DFT results

compound  symmetry  system  functional  result
AlB4NP4  R3m, rhombohedral  external pressure of 5 GPa  PET-OMat-S (machine-learned potential)  volume 11.4 Å³ per atom
Cu3P  Pm-3m, cubic  -  evGW0@PBEsol  theoretical smallest direct gap 0.986 eV